Computed values

A surface Si atom (bonded to 3 Si, and to Si of the adsorbate; 0.3 Å below the adsorbate-free surface's top heavy atom; one of 2 alike) beside reacted Si2H6 (split into 2 × SiH3 (on Si)) on clean Si(100)-p(2×2) surface with asymmetric dimers (coverage 0.85 × 10¹⁴ cm⁻²) was studied in r2SCAN on r2SCAN+rVV10 geometries (remark: other products may be lower), where its Bader charge on Si in the ground state equals -0.12 e, its Bader atomic charge q(Si) in the core-hole final state, hole charge counted equals -1.49 e and its CLS_max − CLS_min for Si 2p3/2 over like atoms (initial state) equals 0.26 eV.

W(CO)6 adsorbed on hydroxylated bixbyite Y2O3(111), with 3.1 bridging OH per nm² (coverage 0.52 per nm², intact) was studied in r2SCAN+rVV10, where its net Bader charge of the adsorbate equals -0.37 e and its adsorption-induced vacuum level shift equals 1.18 eV.

Within r²SCAN, hafnium at an interstitial site (Hf_i) in β-Si3N4 [P6_3/m] (at the global minimum of its migration energy profile) (remark: the supercell may bias an open shell's anisotropy; not checked against measurements) is found to have a lowest principal value of the elastic dipole tensor for q = +2, E_F = E_VBM (positive = expansive) of 6.2 eV, an intermediate principal value of the elastic dipole tensor (positive = expansive) for charge state +2, Fermi level at the VBM of 8.7 eV and a highest principal component of the elastic dipole tensor, P_max (charge state +2, Fermi level at the valence band maximum, positive for expansion of the host) of 8.7 eV.

The reaction Al(CH3)3(g) + NH2* → NH(Al(CH3)2)* + CH4(g) (exchange with a surface group; the two bonds swap partners) at a surface Ga atom on otherwise clean (10-10)-oriented GaN surface (H on an adjacent N, 1.32 nm² surface cell) was studied in ωB97M-V//r2SCAN+rVV10 (remark: not checked against measurements), where its transition-state energy relative to the adsorbed state equals 1.94 eV, its transition state energy with respect to the isolated reactants equals -0.36 eV and its energy barrier of the reverse surface reaction, from adsorbed products equals 1.63 eV.